Computed values

| Compound | Symmetry | Method | Result | experimental value |
|---|---|---|---|---|
| orthorhombic ZnGeN2 | Pna21 | HSE06 with spin-orbit coupling | CB-edge spin splitting Δ_c from HSE06 0.000 meV; bandgap calculated using HSE06 with SOC 3.27 eV; spin splitting at the top of the valence band with the HSE06 hybrid functional 0.000 meV; VBM k-linear spin-splitting strength (HSE06+SOC) 0.02 eV Å; HSE06 linear spin-splitting constant α_CBM 0.01 eV Å; E_g^dir − E_g (HSE06+SOC) 0.00 eV | band gap = 3.3 eV (orthorhombic, direct) |
| KCu2NbS4 | Ama2 | HSE06 with spin-orbit coupling | CB-edge spin splitting Δ_c from HSE06 0.000 meV; bandgap calculated using HSE06 with SOC 2.73 eV; spin splitting at the top of the valence band with the HSE06 hybrid functional 0.000 meV; VBM k-linear spin-splitting strength (HSE06+SOC) 0.02 eV Å; E_g^dir − E_g (HSE06+SOC) 0.03 eV; ΔE_valley (VBM, HSE06) 0.000 meV | - |
| ZrSnSe4 | P-3m1 | HSE06 with spin-orbit coupling | CB-edge spin splitting Δ_c from HSE06 0.000 meV; bandgap calculated using HSE06 with SOC 0.75 eV; spin splitting at the top of the valence band with the HSE06 hybrid functional 0.000 meV; VBM k-linear spin-splitting strength (HSE06+SOC) 0.00 eV Å; HSE06 linear spin-splitting constant α_CBM 0.00 eV Å; E_g^dir − E_g (HSE06+SOC) 0.79 eV | - |
| AuAsS | P2_1/m | HSE06 with spin-orbit coupling | CB-edge spin splitting Δ_c from HSE06 0.000 meV; bandgap calculated using HSE06 with SOC 0.44 eV; spin splitting at the top of the valence band with the HSE06 hybrid functional 0.000 meV; VBM k-linear spin-splitting strength (HSE06+SOC) 0.00 eV Å; HSE06 linear spin-splitting constant α_CBM 0.00 eV Å; E_g^dir − E_g (HSE06+SOC) 0.38 eV | - |
| Tl4SiS4 | Cc | HSE06 with spin-orbit coupling | CB-edge spin splitting Δ_c from HSE06 70 meV; bandgap calculated using HSE06 with SOC 2.22 eV; proportion of spin along one axis at the top of the valence band (HSE06 functional) 76 %; spin splitting at the top of the valence band with the HSE06 hybrid functional 7 meV; VBM k-linear spin-splitting strength (HSE06+SOC) 0.11 eV Å; E_g^dir − E_g (HSE06+SOC) 0.30 eV | Tl4SiS4 (phase not stated): band gap = 2.2 eV |
| Mg2AsN3 | Cmc2_1 | HSE06 with spin-orbit coupling | CB-edge spin splitting Δ_c from HSE06 0.000 meV; bandgap calculated using HSE06 with SOC 3.95 eV; spin splitting at the top of the valence band with the HSE06 hybrid functional 0.000 meV; HSE06 linear spin-splitting constant α_CBM 0.01 eV Å; E_g^dir − E_g (HSE06+SOC) 0.10 eV; ΔE_valley (VBM, HSE06) 0.000 meV | - |